First-principles data

With transition-state theory on rev-vdW-DF2//r2SCAN+rVV10 (no better than guessing on published processes), we obtain for the initial uptake of tetrakis(dimethylamido)hafnium after the inhibitor butylphosphonic acid (100 Pa; a layer with a one-molecule gap in each cell wherever it stays) on bare (001)-oriented C54 TiSi2 compared to amorphous HfO2 having 6.7 OH sites per square nanometer (precursor partial pressure 10 Pa) (remark: this method missed its lab check on sticking probabilities; first steps on ideal surfaces, not a film's selectivity; one patch of a glass that a learned potential made; the limits are for a further step that takes 1 s or no time; the slab has a lower form; this approach missed its lab check on selectivity; uptake on HfO2 may be too high; uptake on TiSi2(001) is rough) a lower limit of the base-10 logarithm of the rate of uptake on TiSi2(001) relative to that on HfO2 at 150 °C of -8.5, a lower limit of the base-10 logarithm of the rate of uptake on TiSi2(001) relative to that on HfO2 at 250 °C of -8.9, an upper end of the estimated range of log10 of the TiSi2(001)-to-HfO2 uptake rate ratio at 150 °C of -5.6 and an upper end of the estimated range of log10 of the TiSi2(001)-to-HfO2 uptake rate ratio at 250 °C of -4.7.